Simulation summary

compound	symmetry	case	theory	calculated smallest direct gap [eV]	lab value
ordered In₀.₅Ga₀.₅F₃	R-3	-	evGW@r²SCAN	10.04	-
HfCaNa₂Te₄	P2/m	(010)-plane biaxial strain: +2%, cell clamped out of plane	HLE16	0.598	-
B1 KBr	-	[111] axis strained uniaxially by -1.5%	GW (G0W0 from r²SCAN)	7.338	unstrained KBr (rock-salt, Fm-3m): band gap = 7.5 eV (approximate)
Ga₄CaO₇	C2/c	[010] axis strained uniaxially by +1.5%	HSE06	4.374	-